Simulation summary

Within r²SCAN, an O atom (bonded to 1 In, 1 Ga and 1 Zn; 2.95 Å from the defect) at interstitial H (charge +1; as a hydroxyl; nearest metals Ga at 2.7 Å, In at 2.8 Å, In at 2.8 Å, In at 2.8 Å and Zn at 2.9 Å) in a-In–Ga–Zn–O with cation ratio In:Ga:Zn = 3:1:2 (remark: not checked against measurements; a learned potential made the glass; includes a lasting rearrangement of the glass; without the cell's charged background, about 0.2 eV higher per unit of positive charge; with the core hole its sign may differ) is found to have an initial-state O 1s binding-energy shift (relative to its element's mean in the defect-free film) of 0.28 eV and an initial-state O 1s binding-energy shift (relative to the same atom without the defect) of -0.15 eV.
An O atom (bonded to 1 In, 2 Ga and 1 Zn; to 1 In and 2 Ga without the defect; 3.92 Å from the defect) at an O vacancy holding one H (charge +1; as H on metal; the missing O was bonded to 1 In and 3 Zn; nearest metals Zn at 1.9 Å, Zn at 1.9 Å, Zn at 2.3 Å, In at 2.4 Å and Ga at 3.6 Å) in amorphous InGaZnO4 (cooled at 270 K/ps) was studied in r²SCAN (remark: not checked against measurements; a learned potential made the glass; without the cell's charged background, about 0.2 eV higher per unit of positive charge; with the core hole its sign may differ), where its initial-state O 1s binding-energy shift (relative to its element's mean in the defect-free film) equals 0.45 eV and its initial-state O 1s binding-energy shift (relative to the same atom without the defect) equals 0.13 eV.
An O atom (bonded to 1 Ga and 2 Zn; 3.10 Å from the defect) at an O vacancy holding one H (charge +1; as H on metal; the missing O was bonded to 1 Ga and 2 Zn; nearest metals Ga at 1.9 Å, Zn at 2.0 Å, Zn at 2.6 Å, Zn at 2.8 Å and Zn at 2.9 Å) in amorphous oxide of Ga and Zn in the atomic ratio 1:5 was studied in r²SCAN (remark: not checked against measurements; a learned potential made the glass; includes a lasting rearrangement of the glass; without the cell's charged background, about 0.2 eV higher per unit of positive charge; with the core hole its sign may differ), where its initial-state O 1s binding-energy shift (relative to its element's mean in the defect-free film) equals -0.26 eV and its initial-state O 1s binding-energy shift (relative to the same atom without the defect) equals 0.27 eV.
Within r²SCAN, an O atom (bonded to 3 In and 1 Zn; 3.35 Å from the defect) at an O vacancy holding one H (charge +1; as H on metal; the missing O was bonded to 1 In, 1 Ga and 2 Zn; nearest metals Zn at 1.8 Å, Zn at 2.1 Å, In at 2.5 Å, Ga at 2.9 Å and Zn at 3.4 Å) in a-In–Ga–Zn–O with cation ratio In:Ga:Zn = 4:2:3 (remark: not checked against measurements; a learned potential made the glass; without the cell's charged background, about 0.2 eV higher per unit of positive charge; with the core hole its sign may differ) is found to have an initial-state O 1s binding-energy shift (relative to its element's mean in the defect-free film) of -0.13 eV and an initial-state O 1s binding-energy shift (relative to the same atom without the defect) of 0.02 eV.
Within r²SCAN, an O atom (bonded to 2 In and 2 Zn; 2.39 Å from the defect) at interstitial H (charge -1; as H on metal; nearest metals In at 1.8 Å, In at 2.1 Å, Zn at 2.3 Å, In at 3.2 Å and In at 3.3 Å) in a-In–Ga–Zn–O with cation ratio In:Ga:Zn = 5:1:3 (remark: not checked against measurements; a learned potential made the glass; usually not the lowest form at this charge; includes a lasting rearrangement of the glass; without the cell's charged background, about 0.2 eV higher per unit of positive charge; with the core hole its sign may differ) is found to have an initial-state O 1s binding-energy shift (relative to its element's mean in the defect-free film) of 0.06 eV and an initial-state O 1s binding-energy shift (relative to the same atom without the defect) of -0.06 eV.
Within r²SCAN, an O atom (bonded to 2 In and 1 Zn; 2.85 Å from the defect) at an O vacancy holding one H (charge +1; as H on metal; the missing O was bonded to 3 In and 1 Zn; nearest metals Zn at 1.8 Å, In at 2.2 Å, In at 2.4 Å, In at 2.6 Å and In at 3.2 Å) in a-In–Ga–Zn–O with cation ratio In:Ga:Zn = 2:1:2 (remark: not checked against measurements; a learned potential made the glass; without the cell's charged background, about 0.2 eV higher per unit of positive charge; with the core hole its sign may differ) is found to have an initial-state O 1s binding-energy shift (relative to its element's mean in the defect-free film) of -0.56 eV and an initial-state O 1s binding-energy shift (relative to the same atom without the defect) of 0.25 eV.
An O atom (bonded to 3 In and 1 Zn; 3.63 Å from the defect) at an O vacancy (charge 0; the missing O was bonded to 4 In; nearest metals In at 1.7 Å, In at 2.2 Å, In at 2.3 Å, In at 2.6 Å and Zn at 3.1 Å) in amorphous oxide of In and Zn in the atomic ratio 1:1 was studied in r²SCAN (remark: not checked against measurements; a learned potential made the glass; includes a lasting rearrangement of the glass; with the core hole its sign may differ), where its initial-state O 1s binding-energy shift (relative to its element's mean in the defect-free film) equals 0.07 eV and its initial-state O 1s binding-energy shift (relative to the same atom without the defect) equals -0.06 eV.
An O atom (bonded to 1 In and 3 Zn; 2.91 Å from the defect) at an O vacancy holding one H (charge -1; as H on metal; the missing O was bonded to 4 Zn; nearest metals Zn at 1.5 Å, Zn at 1.7 Å, In at 2.1 Å, Zn at 2.7 Å and Zn at 3.3 Å) in amorphous In-Ga-Zn oxide (In:Ga:Zn = 1:1:4) was studied in r²SCAN (remark: not checked against measurements; a learned potential made the glass; it may ionize in a larger cell; metals trap two of the electrons, and in HSE06 such forms are almost never as stable as charge +1; without the cell's charged background, about 0.2 eV higher per unit of positive charge; with the core hole its sign may differ), where its initial-state O 1s binding-energy shift (relative to its element's mean in the defect-free film) equals -0.03 eV and its initial-state O 1s binding-energy shift (relative to the same atom without the defect) equals 0.09 eV.
Within r²SCAN, an O atom (bonded to 4 Zn; 3.10 Å from the defect) at interstitial H (charge -1; as H on metal; nearest metals Zn at 1.7 Å, Zn at 1.8 Å, Zn at 2.5 Å, Zn at 2.6 Å and Zn at 3.0 Å) in amorphous oxide of In and Zn in the atomic ratio 1:3 (remark: not checked against measurements; a learned potential made the glass; usually not the lowest form at this charge; includes a lasting rearrangement of the glass; without the cell's charged background, about 0.2 eV higher per unit of positive charge; with the core hole its sign may differ) is found to have an initial-state O 1s binding-energy shift (relative to its element's mean in the defect-free film) of -0.09 eV and an initial-state O 1s binding-energy shift (relative to the same atom without the defect) of 0.20 eV.
An O atom (bonded to 2 Ga and 1 Zn; 3.29 Å from the defect) at interstitial H (charge -1; as H on metal; nearest metals Zn at 1.7 Å, Zn at 1.9 Å, Zn at 2.3 Å, Zn at 2.8 Å and Zn at 3.0 Å) in amorphous oxide of Ga and Zn in the atomic ratio 1:1 was studied in r²SCAN (remark: not checked against measurements; a learned potential made the glass; usually not the lowest form at this charge; includes a lasting rearrangement of the glass; without the cell's charged background, about 0.2 eV higher per unit of positive charge; with the core hole its sign may differ), where its initial-state O 1s binding-energy shift (relative to its element's mean in the defect-free film) equals -0.12 eV and its initial-state O 1s binding-energy shift (relative to the same atom without the defect) equals -0.02 eV.
Within r²SCAN, an O atom (neighbours Ga at 1.81 Å (which has 4 O), Ga at 1.97 Å (5 O), In at 2.10 Å (5 O); 2.43 Å from the defect) at interstitial H (charge -1; as H on metal; nearest metals Ga at 1.5 Å, Ga at 2.5 Å, In at 2.5 Å, Ga at 3.0 Å and Ga at 3.2 Å) in amorphous In-Ga oxide (In:Ga = 1:5) (remark: not checked against measurements; a learned potential made the glass; usually not the lowest form at this charge; includes a lasting rearrangement of the glass; without the cell's charged background, about 0.2 eV higher per unit of positive charge; with the core hole its sign may differ) is found to have an initial-state O 1s binding-energy shift (relative to its element's mean in the defect-free film) of -0.60 eV and an initial-state O 1s binding-energy shift (relative to the same atom without the defect) of -0.28 eV.
An O atom (bonded to 1 In and 2 Ga; 3.35 Å from the defect) at an O vacancy holding two H (charge +2; as one H on metal and a hydroxyl; the missing O was bonded to 1 In and 2 Ga; nearest metals Ga at 1.8 Å, In at 2.1 Å, Ga at 2.2 Å, In at 3.3 Å and Ga at 3.6 Å) in amorphous oxide of In and Ga in the atomic ratio 1:2 was studied in r²SCAN (remark: not checked against measurements; a learned potential made the glass; the structure isn't a minimum in HSE06; without the cell's charged background, about 0.2 eV higher per unit of positive charge; with the core hole its sign may differ), where its initial-state O 1s binding-energy shift (relative to its element's mean in the defect-free film) equals -0.05 eV and its initial-state O 1s binding-energy shift (relative to the same atom without the defect) equals 0.14 eV.
An O atom (bonded to 1 In and 3 Zn; 2.33 Å from the defect) at an O vacancy (charge +2; the missing O was bonded to 1 In and 3 Zn; nearest metals Zn at 2.0 Å, Zn at 2.2 Å, In at 2.4 Å, Zn at 2.7 Å and Zn at 3.3 Å) in amorphous In-Zn oxide (In:Zn = 1:2) was studied in r²SCAN (remark: not checked against measurements; a learned potential made the glass; includes a lasting rearrangement of the glass; without the cell's charged background, about 0.2 eV higher per unit of positive charge; with the core hole its sign may differ), where its initial-state O 1s binding-energy shift (relative to its element's mean in the defect-free film) equals 0.42 eV and its initial-state O 1s binding-energy shift (relative to the same atom without the defect) equals 0.35 eV.
Within r²SCAN, an O atom (bonded to 2 In and 2 Ga; 2.46 Å from the defect) at an O vacancy holding one H (charge -1; as H on metal; the missing O was bonded to 1 In, 1 Ga and 2 Zn; nearest metals Zn at 1.4 Å, Ga at 1.6 Å, Zn at 2.3 Å, In at 2.4 Å and Ga at 3.4 Å) in amorphous In-Ga-Zn oxide (In:Ga:Zn = 1:3:2) (remark: not checked against measurements; a learned potential made the glass; it may ionize in a larger cell; metals trap two of the electrons, and in HSE06 such forms are almost never as stable as charge +1; without the cell's charged background, about 0.2 eV higher per unit of positive charge; with the core hole its sign may differ) is found to have an initial-state O 1s binding-energy shift (relative to its element's mean in the defect-free film) of -0.02 eV and an initial-state O 1s binding-energy shift (relative to the same atom without the defect) of -0.42 eV.
An O atom (neighbours Ga at 1.88 Å (which has 4 O), Ga at 1.89 Å (4 O), Ga at 1.95 Å (5 O); 1.97 Å from the defect) at an O vacancy (charge +2; the missing O was bonded to 2 Ga; nearest metals Ga at 2.4 Å, Ga at 2.7 Å, Ga at 3.0 Å, Ga at 3.3 Å and Ga at 3.5 Å) in amorphous Ga2O3 was studied in r²SCAN (remark: not checked against measurements; a learned potential made the glass; without the cell's charged background, about 0.2 eV higher per unit of positive charge; with the core hole its sign may differ), where its initial-state O 1s binding-energy shift (relative to its element's mean in the defect-free film) equals 0.78 eV and its initial-state O 1s binding-energy shift (relative to the same atom without the defect) equals 1.10 eV.
Within r²SCAN, an O atom (bonded to 3 Ga; 2.58 Å from the defect) at an O vacancy (charge 0; the missing O was bonded to 1 In and 2 Ga; nearest metals Ga at 1.6 Å, In at 1.6 Å, Ga at 2.7 Å, Ga at 3.0 Å and In at 3.2 Å) in amorphous In-Ga oxide (In:Ga = 1:1) (remark: not checked against measurements; a learned potential made the glass; with the core hole its sign may differ) is found to have an initial-state O 1s binding-energy shift (relative to its element's mean in the defect-free film) of -0.04 eV and an initial-state O 1s binding-energy shift (relative to the same atom without the defect) of 0.20 eV.
Within r²SCAN, an O atom (bonded to 2 Ga and 2 Zn; 3.30 Å from the defect) at interstitial H (charge +1; as a hydroxyl; nearest metals Zn at 2.4 Å, Ga at 2.5 Å, Zn at 2.6 Å, Zn at 2.8 Å and Zn at 2.9 Å) in a-In–Ga–Zn–O with cation ratio In:Ga:Zn = 1:3:6 (remark: not checked against measurements; a learned potential made the glass; without the cell's charged background, about 0.2 eV higher per unit of positive charge; with the core hole its sign may differ) is found to have an initial-state O 1s binding-energy shift (relative to its element's mean in the defect-free film) of 0.88 eV and an initial-state O 1s binding-energy shift (relative to the same atom without the defect) of 0.43 eV.
An O atom (bonded to 1 In and 3 Zn; 2.59 Å from the defect) at an O vacancy holding two H (charge 0; as two H on metals; the missing O was bonded to 1 In and 3 Zn; nearest metals Zn at 2.0 Å, Zn at 2.1 Å, In at 2.4 Å, Zn at 2.6 Å and Zn at 2.6 Å) in amorphous oxide of In and Zn in the atomic ratio 1:5 was studied in r²SCAN (remark: not checked against measurements; a learned potential made the glass; with the core hole its sign may differ), where its initial-state O 1s binding-energy shift (relative to its element's mean in the defect-free film) equals 0.28 eV and its initial-state O 1s binding-energy shift (relative to the same atom without the defect) equals 0.20 eV.
Within r²SCAN, an O atom (bonded to 1 In and 2 Ga; 2.85 Å from the defect) at interstitial H (charge +1; as a hydroxyl; nearest metals Ga at 2.3 Å, Zn at 2.4 Å, Ga at 2.7 Å, Zn at 2.9 Å and Ga at 3.6 Å) in a-In–Ga–Zn–O with cation ratio In:Ga:Zn = 1:1:2 (remark: not checked against measurements; a learned potential made the glass; without the cell's charged background, about 0.2 eV higher per unit of positive charge; with the core hole its sign may differ) is found to have an initial-state O 1s binding-energy shift (relative to its element's mean in the defect-free film) of 0.52 eV and an initial-state O 1s binding-energy shift (relative to the same atom without the defect) of 0.61 eV.
Within r²SCAN, an O atom (bonded to 4 Zn; 2.93 Å from the defect) at interstitial H (charge -1; as a hydroxyl; nearest metals Zn at 2.4 Å, Ga at 2.4 Å, Zn at 2.4 Å, Zn at 2.7 Å and Zn at 2.7 Å) in amorphous oxide of Ga and Zn in the atomic ratio 1:2 (remark: not checked against measurements; a learned potential made the glass; metals trap two of the electrons, and in HSE06 such forms are almost never as stable as charge +1; without the cell's charged background, about 0.2 eV higher per unit of positive charge; with the core hole its sign may differ) is found to have an initial-state O 1s binding-energy shift (relative to its element's mean in the defect-free film) of -0.26 eV and an initial-state O 1s binding-energy shift (relative to the same atom without the defect) of -0.19 eV.
Within r²SCAN, an O atom (neighbours Ga at 1.92 Å (which has 3 O), In at 2.15 Å (5 O), In at 2.23 Å (6 O), In at 2.39 Å (6 O); 3.2 Å from the defect) at an O vacancy (charge 0; the missing O was bonded to 1 In, 1 Ga and 1 Zn; nearest metals Ga at 1.5 Å, In at 1.9 Å, Zn at 2.5 Å, Ga at 3.4 Å and Zn at 3.5 Å) in a-In–Ga–Zn–O with cation ratio In:Ga:Zn = 2:1:1 (remark: not checked against measurements; a learned potential made the glass; with the core hole its sign may differ) is found to have an initial-state O 1s binding-energy shift (relative to its element's mean in the defect-free film) of -0.28 eV and an initial-state O 1s binding-energy shift (relative to the same atom without the defect) of -0.33 eV.
An O atom (bonded to 3 In and 1 Ga; 2.94 Å from the defect) at an O vacancy holding one H (charge -1; as H on metal; the missing O was bonded to 2 In and 1 Ga; nearest metals Ga at 1.9 Å, In at 2.2 Å, In at 2.5 Å, In at 3.5 Å and In at 3.7 Å) in a-In–Ga–Zn–O with cation ratio In:Ga:Zn = 3:1:1 was studied in r²SCAN (remark: not checked against measurements; a learned potential made the glass; it may ionize in a larger cell; metals trap two of the electrons, and in HSE06 such forms are almost never as stable as charge +1; without the cell's charged background, about 0.2 eV higher per unit of positive charge; with the core hole its sign may differ), where its initial-state O 1s binding-energy shift (relative to its element's mean in the defect-free film) equals -0.20 eV and its initial-state O 1s binding-energy shift (relative to the same atom without the defect) equals -0.08 eV.
An O atom (of a hydroxyl; neighbours Zn at 1.95 Å (which has 5 O), Ga at 1.96 Å (5 O); H at 0.969 Å; 0.97 Å from the defect) at interstitial H (charge -1; as a hydroxyl; nearest metals Zn at 2.4 Å, Ga at 2.4 Å, Ga at 2.9 Å, Ga at 3.1 Å and Ga at 3.6 Å) in amorphous oxide of Ga and Zn in the atomic ratio 5:1 was studied in r²SCAN (remark: not checked against measurements; a learned potential made the glass; metals trap two of the electrons, and in HSE06 such forms are almost never as stable as charge +1; includes a lasting rearrangement of the glass; without the cell's charged background, about 0.2 eV higher per unit of positive charge; with the core hole its sign may differ), where its initial-state O 1s binding-energy shift (relative to its element's mean in the defect-free film) equals -0.21 eV and its initial-state O 1s binding-energy shift (relative to the same atom without the defect) equals 0.73 eV.
An O atom (bonded to 2 In and 1 Ga; to 3 In and 1 Ga without the defect; 2.47 Å from the defect) at an O vacancy (charge +2; the missing O was bonded to 2 In and 1 Ga; nearest metals In at 2.1 Å, Ga at 2.4 Å, In at 2.8 Å, In at 3.1 Å and In at 3.5 Å) in amorphous oxide of In and Ga in the atomic ratio 3:1 was studied in r²SCAN (remark: not checked against measurements; a learned potential made the glass; includes a lasting rearrangement of the glass; without the cell's charged background, about 0.2 eV higher per unit of positive charge; with the core hole its sign may differ), where its initial-state O 1s binding-energy shift (relative to its element's mean in the defect-free film) equals 0.06 eV and its initial-state O 1s binding-energy shift (relative to the same atom without the defect) equals -0.46 eV.